First-principles data

Ga3Ba4Ge [Pmm2, orthorhombic], neutral Ba vacancy (VBa) (next to 8 Ba, 5 Ga and 2 Ge), vs. pure elements, 32 atoms/cell | r²SCAN | formation energy E_f 1.98 eV
BC8 silicon, substitutional Mo atom (MoSi), 1 of 64 replaced | mBEEF | total spin magnetic moment of the cell 2.002 Bohr magnetons | maximum atom-resolved spin moment 1.493 Bohr magnetons
Rh3GeBi2 [Cmc2_1, orthorhombic] | HISS | computed energy band gap 0.00 eV
Ta2TiO6 [P42/mnm], neutral Ta-on-Ti antisite, 36-atom cell, from the pure elements | MACE-MPA-0 (machine-learned potential) | formation energy E_f 1.64 eV
molybdenum diphosphide [Cmc2_1, orthorhombic], F-on-P substitution (FP) (5-fold site), 1 of 24 replaced | GGA-PBEsol | substitution energy E_sub 1.20 eV
V2TiHfN4 [R3m, rhombohedral], (11-20) facet, d_slab = 4.5 Å | r²SCAN | density of states N(E) averaged over approximately EF ± 0.2 eV 0.578 states/eV per atom
CoPd3Ni3 [Imm2] | EAM (force field) | mean atomic volume 12.8 Å^3/atom
HgInAg6Mg4 [P2/m, monoclinic] | PET-MAD-S 1.6 (machine-learned potential) | B0 66 GPa
Pd2Cu2Sn [C2/m], (100) surface, 12.6 Å film | GGA-PBEsol | computed energy band gap 0.00 eV
NiRb4O4 [C2/m, monoclinic], neutral Ni vacancy (VNi), 36-atom host supercell | PBEsol+DMFT | max. long-lived d moment (PM state) 1.425 Bohr magnetons | instantaneous d-shell moment (maximum over sites) 1.746 Bohr magnetons
BiSnIn [P3m1, trigonal], (11-20) facet, d_slab = 8.5 Å | HSE (remark: doubtful: it includes the strain energy of another functional's geometry) | surface energy 0.29 J m-2
InAuNi2 [I-4m2, tetragonal], (100) facet, d_slab = 3.8 Å | DFT-LDA (remark: doubtful: it includes the strain energy of another functional's geometry) | surface energy 1.88 J m-2
Ti2Bi [I4/mmm], Pb substituting for Bi, 1 in 10 | GGA-PBEsol | density of states N(E) averaged over approximately EF ± 0.4 eV 1.264 states/eV per atom
Ga2Rh2Ge [P-3m1, trigonal], (10-10) facet, d_slab = 14.3 Å | r2SCAN+D3(BJ)-ATM | density of states N(E) averaged over approximately EF ± 0.2 eV 0.493 states/eV per atom
Zr6NO [R32, rhombohedral], S-on-O substitution (SO), 1 of 4 replaced | GGA-PBEsol (remark: doubtful: a label or description may not fit the structure that was computed) | substitution energy E_sub 2.59 eV
iron(II,III) oxide [Amm2, orthorhombic], Be-on-Fe substitution (BeFe) (site 1 of 2), 1 of 18 replaced | r²SCAN (remark: doubtful: a label or description may not fit the structure that was computed) | average bond length at the dopant site (6 nearest neighbors) 2.001 Å
GaIn2P2As [Cm, monoclinic], (010) facet, d_slab = 4.1 Å | r²SCAN | EA 3.51 eV
AuIr2Sc4 [R-3m, rhombohedral], Cd-on-Au substitution (CdAu), 1 of 4 replaced | AM05 (remark: doubtful: it includes the strain energy of another functional's geometry) | substitution energy E_sub 1.20 eV
IrLaH6 [R-3m, rhombohedral], Hf-on-La substitution (HfLa), 1 of 4 replaced | GGA-PBEsol | lattice parameter a 4.496 Å | unit-cell parameter c 11.58 Å | average bond length at the dopant site (12 nearest neighbors) 2.296 Å | relative change in volume per atom -5.678 %
CaBa3O4 [Pm-3m, cubic] | r²SCAN (remark: doubtful: two programs disagree under PBEsol) | E_form -2.79 eV atom⁻¹
Bi2PbCaAs2O12 [C2, monoclinic] | MACE-MPA-0 (machine-learned potential) | mean atomic volume 14.2 Å^3/atom
SrGa4O7 [C2/c], H substituting for O (site 4 of 4), 1 in 14 | HSE | computed largest energy gap near the Fermi level 4.600 eV | computed HOMO-LUMO energy gap ΔEHL 0.000 eV
iron vanadate [Imma, orthorhombic], neutral Fe vacancy (Vac_Fe), 24-atom host supercell | r²SCAN | total spin magnetic moment of the cell 2 Bohr magnetons | maximum atom-resolved spin moment 3.891 Bohr magnetons
Al2InN3 [Imm2, orthorhombic], (100) facet, d_slab = 9.6 Å | optB86b-vdW | computed energy band gap 1.36 eV
In3Se2 [Fdd2] | GGA-PBEsol | elastic-constant Debye temperature TD 168.7 K
AlZnAsS [R3m, rhombohedral], (11-20) facet, d_slab = 7.8 Å | HISS | ionisation energy 6.50 eV
A15 Fe [Pm-3n], (001) surface, 7.2 Å film | HSE | computed energy band gap 0.00 eV; vs experimental value: bulk Fe (phase not stated): band gap 0 eV (a metal, no gap)
ZnWO4 [P21/c], (001) surface, 10.3 Å film | r²SCAN | EA 4.88 eV
WTi2Si2, (101)-cut slab, around 11 Å in thickness, indices relative to the ordered structure's axes, outermost Ti exchanged for Nb | r²SCAN | computed energy band gap 0.00 eV
InZnAl4Ga2Co6 [C2/m, monoclinic] | PET-OMat-S (machine-learned potential) | transverse sound velocity vt of the polycrystalline aggregate 3.297 km/s | elastic-constant Debye temperature TD 457.3 K
AgRbF2 [R-3m, rhombohedral], (10-10) facet, d_slab = 7.1 Å | GGA-PBEsol | EA 3.12 eV
VO [R-3m] | GGA-PBEsol | density of states N(E) averaged over approximately EF ± 0.2 eV 0.683 states/eV per atom | mean magnitude of the group velocity on the Fermi surface 4.639 10⁵ m/s